Fe7Co (space group Im-3m) by DFT (PBEsol) -> average current spin polarisation with electron–phonon scattering alone 27 %, maximum spin polarization of the phonon-limited current over all directions 27 %, abs(mean current spin polarization), e–ph scattering only 27 %, lowest principal resistivity ρ_min at 300 K (phonon scattering only) 7.49 μΩ cm
orthorhombic LaTaO4, carriers: electrons by HSE06 without spin-orbit coupling, over all directions -> electron band mass 1.50 m_e
Pd7Ge (space group Fm-3m) by r2SCAN meta-GGA -> bulk modulus 182 GPa
Sc5CN4 (space group I4/m) by anisotropic Eliashberg theory in r2SCAN -> r2SCAN superconducting critical temperature from the anisotropic Eliashberg equations with any spin–orbit coupling (SOC) correction applied 0.0 K
Ba3Ga3TaSi2O14 (space group P321) by Boltzmann equation in r2SCAN -> wave-like tunneling fraction of the lattice thermal conductivity at 300 K from the Boltzmann transport equation with r2SCAN 12.81 %, κ_L anisotropy (max/min) at 300 K from the r²SCAN phonon BTE 1.46, r2SCAN phonon thermal conductivity κ_ph in the direction of poorest heat conduction at 300 K 2.53 W/m-K, average relative linewidth ⟨Γ/ω⟩ at 300 K from the r2SCAN phonon Boltzmann equation 2.45 %, isotropic average of the lattice thermal conductivity tensor at 300 K (Boltzmann transport, r2SCAN meta-GGA) 2.92 W/m-K
tetragonal YScV2O8 (space group I-4m2) by HSE06 hybrid DFT -> computed electronic band gap 4.31 eV
monoclinic Na2C2O4 (space group P2_1/c) by r2SCAN+rVV10 -> formation energy from the elements -1.68 eV atom⁻¹; vs lab value: formation enthalpy -1318 kJ/mol (298 K)
orthorhombic Y3Ge3Si2 (space group Fdd2) by r2SCAN, from the optical spectrum -> Drude plasma frequency 2.63 eV